formula & case & method & remark & result \\
\hline
silanol-terminated alpha-cristobalite SiO$_{2}$ (101) surface, 4.9 OH nm⁻², all single silanols & etch step (*O)2(*S)SiF + H2O(g) → (*O)(*S)SiF(OH) + *OH (H2O breaking the Si-O back bond; S in place of one of the site's O neighbours), in-plane supercell area: 1.63 nm2 & HSE06-D3(BJ)//r2SCAN+rVV10 & not checked against measurements & pre-reaction adsorption energy, negative for a bound state -0.61 eV; reaction energy from the separated reactants to the product 0.43 eV; product energy relative to the isolated reactants, at the most favourable site found -0.09 eV \\
otherwise H-covered Si(111) & reaction GeCl4(g) → GeCl3* + Cl* (dissociative adsorption) at two neighbouring top atoms (bare Si and bare Si), 1.15 nm² cell & RPBE//r2SCAN+rVV10 & not checked against measurements & adsorption energy prior to reaction, negative for binding 0.22 eV; reaction energy relative to the separated reactants -2.28 eV \\
Cl-covered Si(001)-2×1 & reaction Ge2H6(g) + Cl* → GeH3* + GeH3Cl(g) (exchange with a surface group; the two bonds swap partners) at a surface Ge atom next to Ge, 2.36 nm² cell & RPBE//r2SCAN+rVV10 & not checked against measurements & adsorption energy prior to reaction, negative for binding 0.15 eV; E(separated products) − E(separated reactants) -0.13 eV; reaction energy from separated reactants to adsorbed products, before desorption 1.06 eV \\
H-covered Ge(110) & reaction PH3(g) + H* → PH2* + H2(g) (exchange with a surface group; the two bonds swap partners) at a surface Ge atom, 1.36 nm² cell & RPBE//r2SCAN+rVV10 & not checked against measurements & adsorption energy prior to reaction, negative for binding 0.07 eV; E(separated products) − E(separated reactants) -0.01 eV; reaction energy from separated reactants to adsorbed products, before desorption 0.00 eV; E$_{des}$ of the gaseous product -0.01 eV \\